Simulation summary

Li6 O4 (space group P3₁) was studied in r2SCAN meta-GGA, where its net magnetic moment μ equals 0.0 Bohr magnetons per atom.